Compound, Space group, System, Functional, Remark, Highest saddle-point energy relative to the substitutional solute [eV]
W, "Pm-3n, No. 223", Crᵢ migration, optB86b-vdW on r2SCAN geometries, the same calculation in r2SCAN missed its lab check, 5.93
Ti, "P6₃/mmc, No. 194", Rhᵢ migration, RPBE on r2SCAN geometries, the same calculation in r2SCAN missed its lab check, 1.77